Simulation summary

- perovskite-phase SrHfO3 with 2 neodymium substituted for strontium and 1 strontium vacancy for every 8 formula units, lowest-energy ordering sampled, stress-free Pm structure, pseudocubic axes labeled so that a ≤ b ≤ c: DFT-PBEsol (remark: not checked against measurements) lattice constant a 4.036 Å, lattice constant b 4.053 Å, lattice constant c 4.067 Å, volume per formula unit 66.51 Å³, mean bond angle at the anions that join octahedra 154.5 degrees, largest deviation of a cell angle from 90° 0.7 degrees
- CH3CHI adsorbed on Ru(0001) precovered with 1.9 (MeCp) per nm², 1.59 nm² cell: r²SCAN+rVV10//rev-vdW-DF2 (remark: the same calculation in rev-vdW-DF2 missed its lab check on clean surfaces; an adsorbed state may be short-lived; the clean surface's cell may differ in width) change in adsorption energy from the clean surface (positive if weaker) 0.21 eV
- PH3 on unpassivated, bare Re(0001), undissociated, 0.95 molecules/nm²: r²SCAN+rVV10 (remark: this method missed its lab check; at best metastable, as a reacted form is lower in r2SCAN+rVV10) adsorption energy (negative if bound) -1.69 eV
- glassy GeS2, one Cl2 molecule, static geometry at the minimum-energy site of one simulation cell, centre 2.84 Å from the closest atom of the guest-free glass, closest contact Cl···S = 2.61 Å: r²SCAN+rVV10 (remark: a learned potential made the glass; for the intact gas, which may also react with the glass) harmonic wavenumber of the guest with the glass held still (highest mode) 350 cm-1, harmonic wavenumber of the guest with the glass held still (2nd highest mode) 160 cm-1, harmonic wavenumber of the guest with the glass held still (3rd highest mode) 150 cm-1, harmonic wavenumber of the guest with the glass held still (4th highest mode) 110 cm-1, harmonic wavenumber of the guest with the glass held still (5th highest mode) 90 cm-1, harmonic wavenumber of the guest with the glass held still (6th highest mode) 70 cm-1
- vacant Ge site near the interface between a SiO2 layer and the underlying Si0.5Ge0.5(001) held at the in-plane lattice constant of Si, d_int = 4.9 Å in Si0.5Ge0.5 (interface #1), 1NN shell: 2 Ge, 2 Si: TASK (remark: one site in one model; one charge is only metastable; the same calculation in HSE06 missed its lab check) transition level above valence band of Si0.5Ge0.5 (+1/0) -0.60 eV, transition level above valence band of Si0.5Ge0.5 (0/-1) -0.06 eV
- H/Ge(100)-(2×1) with H-Ge-Ge-H dimers, etch step (*Ge)2(*GeH)Ge(CH3) + HCl(g) → (*Ge)2GeCl(CH3) + *GeH2 (HCl breaking the Ge-Ge dimer bond), 1.28 nm² surface cell: rev-vdW-DF2//r²SCAN+rVV10 (remark: r2SCAN+rVV10 missed its lab check on barriers) activation barrier (from the adsorbed state) 1.14 eV, transition-state energy (relative to the separated reactants) 0.97 eV, reverse barrier 1.34 eV, overall barrier (largest rise from any state to a later one) 1.14 eV
- reaction Si2Cl6* → SiCl2SiCl3* + Cl* on Ni-terminated δ-Ni2Si(100) (b < a < c) with 22.9 Ni per nm² preadsorbed, surface cell area 1.05 nm²: harmonic transition-state theory on RPBE//rev-vdW-DF2 (remark: the saddle is mainly another motion than the bond's breaking; may be too fast, as any rise to the separated fragments isn't counted; the reactant is unbound in this method, so this means little) log10 of the forward rate constant in s⁻¹ (200 °C) 11.2, log10 of the forward rate constant in s⁻¹ (300 °C) 11.4, log10 of the forward rate constant in s⁻¹ (400 °C) 11.5
- nickel monoaluminide (Pm-3m), random substitution of aluminum by argon, concentration 12% on the aluminum sublattice, 6.1 per 100 sites overall: r²SCAN on PBEsol geometries (remark: the lattice partly rebuilt itself on relaxing; a cell changed shape, which a film might not allow) density of states at the Fermi level 0.44 states/(eV atom)
- gas-phase ion-pair formation e⁻ + Si(NMe2)(OH) → Si(OH)⁻ + NMe2⁺ (rearranged) + e⁻: ωB97M-V//ωB97X-D3(BJ) (remark: not checked against measurements) thermochemical threshold energy at 0 K 9.49 eV
- monoclinic zirconia, Ca-Ge pair (Ca_Zr–Ge_Zr), charge state -2: DFT-r2SCAN (remark: such values missed their lab check) initial-state O 1s binding-energy shift from the perfect crystal (one atom 3.1 Å from the defect's centre, the highest in value of 3 sorts there) -0.24 eV, initial-state O 1s binding-energy shift from the perfect crystal (one atom 3.2 Å from the defect's centre) -0.77 eV, initial-state O 1s binding-energy shift from the perfect crystal (one atom 3.4 Å from the defect's centre, the lower in value of 2 sorts there) -1.09 eV, initial-state O 1s binding-energy shift from the perfect crystal (one atom 3.4 Å from the defect's centre, the higher in value of 2 sorts there) -0.10 eV, initial-state O 1s binding-energy shift from the perfect crystal (one atom 3.9 Å from the defect's centre, the lower in value of 2 sorts there) -0.69 eV, initial-state O 1s binding-energy shift from the perfect crystal (one atom 3.9 Å from the defect's centre, the higher in value of 2 sorts there) -0.11 eV
- amorphous indium gallium oxide with an atomic In:Ga ratio of 1:1, O atom (bonded to 1 In and 2 Ga; 3.63 Å from the defect) at interstitial H (charge -1; as H on metal; nearest metals Ga at 1.5 Å, Ga at 1.7 Å, Ga at 2.9 Å, In at 3.0 Å and In at 3.3 Å): DFT-r2SCAN (remark: not checked against measurements; a learned potential made the glass; usually not the lowest form at this charge; without the cell's charged background, about 0.2 eV higher per unit of positive charge; with the core hole its sign may differ) initial-state O 1s binding-energy shift (relative to its element's mean in the defect-free film) -0.10 eV, initial-state O 1s binding-energy shift (relative to the same atom without the defect) -0.07 eV
- CH2CHCH2O* → CH2CHCHO* + H* on Ni(111): rev-vdW-DF2 C-H distance in the transition state (breaking bond) 1.43 Å, magnitude of the transition state's imaginary frequency (rigid slab) 841 cm-1, net Bader charge on the adsorbate in the transition state -0.64 e, zero-point correction to the forward barrier -0.14 eV